First-principles data

* 4H-SiC (P63mc), O on C's site next to a vacancy of Si, on the hexagonal site of C and the quasi-cubic site of Si, net spin 1 μB at charge +1 and 2 μB at charge 0: hybrid DFT (HSE06) (remark: may be a broken-symmetry spin state; such values missed their lab check) reorganisation energy λ for q = +1, starting at the q = 0 equilibrium geometry 0.27 eV, dimensionless Huang–Rhys coupling constant S for the defect relaxing in charge state +1 from its charge 0 geometry 3.9, energy of the effective phonon mode at charge +1, 1D configuration coordinate for the +1/0 transition 56 meV, reorganisation energy λ for q = 0, starting at the q = +1 equilibrium geometry 0.26 eV, dimensionless Huang–Rhys coupling constant S for the defect relaxing in charge state 0 from its charge +1 geometry 3.9, energy of the effective phonon mode at charge 0, 1D configuration coordinate for the +1/0 transition 55 meV
* delta-TiN, C-for-N substitution (C(N)): RPBE (remark: not checked against measurements) Ω_rel 1.2 Å^3, strain derivative of the formation energy under tensile biaxial strain in the (001) plane -30 meV/%, strain derivative of the defect formation energy under uniaxial tension along [100] -12 meV/%
* polar orthorhombic (Pca21) HfO2 with Ti on 6.25% of the cation sites, stress-free, one quasi-random Hf30Ti2O64 cell: hybrid DFT (HSE06) (remark: not checked against measurements) calculated band gap E_g (counting any defect levels) 4.8 eV
* initially bare Cu(110), after adsorbing 5.6 F per nm², reaction HF(g) → F(surface) + 1/2 H2(g), 0.72 nm² cell: RPBE//r2SCAN+rVV10 (remark: r2SCAN+rVV10 missed its lab check) coverage-averaged reaction energy, 0 → this coverage -0.13 eV
* surface reaction CH3C(C)(CH3)NH2_ads → CH3C(C)CH3_ads + NH2_ads over Ru(0001): r2SCAN+rVV10//rev-vdW-DF2 (remark: not checked against measurements) reaction energy with each species adsorbed separately -0.44 eV
* the gas-phase dissociative electron attachment e⁻ + C2HF3 → CHF=CF⁻ + F, parent molecule: trifluoroethylene: r2SCAN-D4//ωB97X-D3(BJ) (remark: not checked against measurements) E_th (thermochemical, 0 K) 3.56 eV
* gaseous ZrF3(NH2), name: amidotrifluorozirconium: ωB97X-D3(BJ) Hirshfeld partial charge on zirconium 0.97 e, Hirshfeld atomic charge of each F -0.28 e, net charge on the amido ligand from Hirshfeld population analysis -0.14 e
* In-Ga-Zn oxide (amorphous, 5:1:3 metal atomic ratio), In atom (with a share of the trapped electrons; neighbours O at 2.22, 2.22, 2.24 and 2.24 Å; nearest metal In at 2.75 Å; 3.97 Å from the defect) at interstitial H (charge -1; as a hydroxyl; nearest metals Zn at 2.6 Å, In at 2.6 Å, Zn at 3.0 Å, In at 3.0 Å and In at 3.2 Å): LAK ΔSCF on r2SCAN geometries (remark: not checked against measurements; a learned potential made the glass; it may ionize in a larger cell; metals trap two of the electrons, and in HSE06 such forms are almost never as stable as charge +1; includes a lasting rearrangement of the glass; without the cell's charged background, about 0.2 eV higher per unit of positive charge) XPS chemical shift ΔE_b of the In 3d level relative to its mean in the defect-free film -0.34 eV
* ZnGaInO4 (P2/m, no. 10), In-site vacancy (V(In)), Ga and Zn ordered in rows, charge -2, spin 1/2, on the In site with 6 O at a mean 2.19 Å, about Cs symmetry, nucleus: Ga with 5 O at 1.86 to 2.21 Å, 4.62 Å from the atom with the most spin, mean of 2 alike: hybrid DFT (HSE06) (remark: the isotropic part lacks core polarization) gallium-69 hyperfine parameter along the principal axis of weakest coupling -2.27 MHz, intermediate-magnitude principal value of the ⁶⁹Ga hyperfine tensor -2.98 MHz, ⁶⁹Ga principal hyperfine coupling constant (largest in magnitude) -3.07 MHz
* anatase TiO2 (I41/amd, no. 141), La-for-Ti substitution (La(Ti)): hybrid DFT (HSE06) (remark: less sure for a partly filled d or f shell; the host's gap is unsure; not checked against measurements) transition level (-1/+3) above E_v 1.21 eV, transition level (-1/+3) below E_c 2.47 eV
* freestanding (100)-oriented HfO2 thin film 6 cation layers thick, cut from the ferroelectric orthorhombic Pca2_1 phase, polar axis along c, clean surfaces: HSE06 on r2SCAN+rVV10 geometries (remark: not checked against measurements) E_surf (mean of both faces) 1.5 J/m², energy with respect to the bulk monoclinic (P21/c) phase 473.2 meV per cation, polymorph energy of the bulk from which the slab was cut, measured from the monoclinic (P21/c) bulk 72.4 meV per cation, absolute vacuum-level difference between the two surfaces 0.00 eV
* O interstitial in 1:2:1 (In:Ga:Zn) amorphous In-Ga-Zn oxide, at a site where it rests at charge 0 as a peroxide ion, with O bonded to Ga at 1.93 Å, Zn at 2.11 Å, and O bonded to Ga at 1.93 Å, In at 2.23 Å: DD-PBE0 (remark: a learned potential made the glass; not checked against measurements, and a related check on crystals missed; a single hole may be bound too weakly; one site in one model) effective two-electron correlation energy (U_eff) -0.27 eV
* D022 TiAl3 (I4/mmm, no. 139), D0_22 structure, (101) single crystal, in-plane transport perpendicular to [010], fully diffuse surface scattering (p = 0): r2SCAN + a Boltzmann size-effect model (remark: not checked against measurements; its bulk resistivity comes from a calculation that missed its lab check) ρ_film (5 nm, 295 K) 24.2 μΩ cm, ρ_film (10 nm, 295 K) 17.3 μΩ cm, ρ_film (20 nm, 295 K) 13.6 μΩ cm
* Cd-doped zinc-blende ZnO (50% of cations replaced), zero stress, one Zn24Cd24O48 special quasirandom structure (SQS): DFT (r2SCAN) (remark: not checked against measurements) a-axis lattice constant 4.801 Å
* the reaction CH3NH* → CH2NH* + H* on Al-terminated θ-CuAl2(001): rev-vdW-DF2 (remark: the barrier may be too low, as DFT didn't follow the whole path) breaking C-H bond distance at the TS 2.05 Å, imaginary frequency of the transition state (magnitude, rigid slab) 123 cm-1, net adsorbate charge at the transition state from Bader analysis -0.93 e, ZPE correction to the forward barrier -0.16 eV
* β-Si3N4(0001) with NH2 and NH coverages of 6.0 and 6.0 nm⁻², gain peak (mostly the Mo-N stretch of N bonded to Mo and Si) in the infrared difference spectrum (after less before, reacting groups only, field normal to the surface, 20 cm-1 line width) of the step N-H* + MoCl5 → N-MoCl4* + HCl, cell area 1.5 nm²: r2SCAN+rVV10 (remark: such values missed their lab check in r2SCAN+rVV10; the product may have lower forms) harmonic vibrational wavenumber ν̃ 1087 cm-1